## epsilon-tungsten hemicarbide(11-20) surface, 7.8-Å-thick slab
HSEsol results
E_vac − EF: 3.91 eV
experimental value: W2C (phase not stated): work function = 3.8 eV

## NiAu2(001) surface (#12), 13.4-Å-thick slab
PBEsol results
E_vac − EF: 5.01 eV

## GaAlGe, (110) film, about 11 Å thick (on the ordered crystal's own axes), with Cd for the outermost Al
r2SCAN results
E_vac − EF: 4.18 eV

## Mn2CrCGe (I4/mcm), (100) surface, 7.8 Å film
HSE06 results
remark: doubtful
E_vac − EF: 3.51 eV